Simulation summary

With HSE, we obtain for Na₃Li₂PuO₆ (#12) a calculated band-gap energy of 3.3 eV.
Calculations on CsWBr₆ (#160) with HSE yield a calculated band-gap energy of 1.0 eV.
Calculations on TlHgGaF6 (P312) with HSE yield a calculated band-gap energy of 3.9 eV.
Calculations on Ca₂RuP₄ (#14) with HSE yield a calculated band-gap energy of 0.8 eV.
With HSE, we obtain for CaLa2S4 (I-42d) a calculated band-gap energy of 3.1 eV. Measurements on CaLa2S4 (Th3P4 type, I-43d) find a band gap of 2.7 eV (powder).
With r²SCAN, we obtain for PdScF₆ (#2) a calculated band-gap energy of 1.0 eV.
With HSE, we obtain for RbKMnF6 (F-43m) a calculated band-gap energy of 5.7 eV.
Calculations on Li₃Ge₂Cl₇ (#36) with HSE yield a calculated band-gap energy of 4.4 eV.
With r²SCAN+rVV10, we obtain for Sr₃Bi₄ (#63) a calculated band-gap energy of 0.0 eV.
Calculations on Ba₂BiCu₄O₈ (#65) with HSE yield a calculated band-gap energy of 0.0 eV.
Calculations on Na₂TiS₃ (#12) with HSE yield a calculated band-gap energy of 2.1 eV.
With r²SCAN, we obtain for Zr₄RhCu (#65) a calculated band-gap energy of 0.0 eV.
Calculations on CsK₂TcBr₈ (#10) with HSE yield a calculated band-gap energy of 0.8 eV.
With HSE, we obtain for K₄I₃Cl (#65) a calculated band-gap energy of 4.9 eV.
Calculations on NaNb₃Cl₈ (#166) with r²SCAN yield a calculated band-gap energy of 1.1 eV.
With HSE, we obtain for AlGe (P-1) a calculated band-gap energy of 0.0 eV.